First-principles data

Within DFT (r2SCAN), FLi (space group Fm-3m, no. 225) ([110] tensile deformation with full transverse and shear relaxation) is found to have a volume change at 1% tensile strain of 0.6 %, a volume change at 2.5% tensile strain of 1.5 %, a volume change at 5% tensile strain of 3.0 %, a volume change at 7.5% tensile strain of 4.6 %, a volume change at 10% tensile strain of 6.3 % and a volume change at 12.5% tensile strain of 8.2 %.
Within DFT (r2SCAN), GeTe (space group R3m, no. 160) (polar rhombohedral structure, in biaxial tension in (11-20), equal strains in the plane, free along its normal) (remark: past the first instability in r2SCAN) is found to have a relative volume change at 8% biaxial strain of 12.7 %, a relative volume change at 10% biaxial strain of 15.9 %, a relative volume change at 12% biaxial strain of 19.1 %, a relative volume change at 14% biaxial strain of 22.4 % and a relative volume change at 16% biaxial strain of 25.7 %.
Within DFT (r2SCAN), ordered Ru-for-W substitution (1 per 16 W sites) in W (space group Im-3m, no. 229) (charge-neutral W$_{15}$Ru cell with Pm-3m symmetry, uniaxial tensile loading along [100], all other stress components relaxed to zero) is found to have a volume change at 13.4% tensile strain of 4.4 %, a volume change at 15% tensile strain of 4.5 % and a volume change at 17.5% tensile strain of 4.3 %.
AlAs (space group F-43m, no. 216) ([210] tensile deformation with full transverse and shear relaxation) was studied in DFT (r2SCAN), where its volume change at 15% tensile strain equals 6.3 %, its volume change at 17.5% tensile strain equals 7.1 %, its volume change at 20% tensile strain equals 7.9 %, its volume change at 22.5% tensile strain equals 8.3 %, its volume change at 25% tensile strain equals 8.5 % and its volume change at 27.5% tensile strain equals 7.6 %.